Computed values

* Heusler-type Mn₃Si: PBEsol current-weighted MFP at 300 K 12 nm